formula, symmetry, system, theory, calculated lowest direct bandgap [eV]
monoclinic PbBrI, P21/m, "(100)-plane biaxial strain: +2%, cell clamped out of plane", DSH, 3.964